- cubic Ba2MnNbO6 (Fm-3m, cubic), no spin: AM05 calculated band gap 0.0 eV
- tetragonal Sr3TiFe2O9 (P4/mmm, tetragonal), +1.6% uniaxial strain along [110]: hybrid DFT (HSE06) calculated band gap 0.0 eV
- Ti8NiHg3 (P4/mmm): PET-OMat-S (machine-learned potential) (remark: without LO-TO splitting) top optical phonon 288 cm-1
- Ti5WCo4 (P4/mmm), at 2.5 GPa: DFT (r2SCAN) change in volume -1.260 %
- YPd5Al4 (P4/mmm), +1.5% uniaxial strain along [100], other dimensions held: r2SCAN+SOC (remark: doubtful) density of states within about 0.2 eV of the Fermi level 0.374 states/eV per atom
- trigonal YAgTe2 (P-3m1, trigonal): DFT (r2SCAN) shear modulus (Hill average) 18.59 GPa, Young's modulus (Hill average) 49.74 GPa, elastic constant C11 82.33 GPa, elastic constant C12 36.36 GPa, elastic constant C13 34.78 GPa
- orthorhombic B4PAsSb2 (Amm2, orthorhombic): MACE-MPA-0 (machine-learned potential) elastic Debye temperature 420.6 K
- BaRuPF (P4/nmm): PET-MAD-S 1.6 (machine-learned potential) bulk modulus 72 GPa
- B2Al5P7 (R3m), at 4 GPa: DFT (PBEsol) hole mass (harmonic mean over directions) 0.367 m_e
- HfZr2VSe8 (P2/m): r2SCAN+rVV10 (remark: doubtful: it includes the strain energy of another functional's geometry) energy of formation -1.3 eV/atom
- rhombohedral La2Co2Ge (R-3m, rhombohedral): hybrid DFT (HSE06) density of states within about 0.2 eV of the Fermi level 0.703 states/eV per atom
- AlB2-type ZrB2, -1% uniaxial strain along [1-100]: SOGGA density of states within about 0.2 eV of the Fermi level 0.106 states/eV per atom, energy relative to the unstrained cell 1.815 meV/atom, uniaxial stress, positive in tension -5.743 GPa